Calculated properties

alpha-PbO2-type SnO2 (110) surface, 7.3 Å thick | hybrid DFT (HSE06) | ionization potential (IP) 8.4 eV; vs experimental value: SnO2 (P42/mnm): ionisation energy 8.6 eV
monoclinic Ga4BNP4 (010) surface (Cm), 7.2 Å thick | hybrid DFT (HSE06) | ionization potential (IP) 5.7 eV
ZrTi3Se8, neutral Zr-on-Ti antisite in a sheet, 36-atom cell | hybrid DFT (HSE06) | ionization potential (IP) 5.6 eV
triclinic RbSbS2 (001) surface (P-1), 11.5 Å thick | DFT (r2SCAN) | ionization potential (IP) 4.8 eV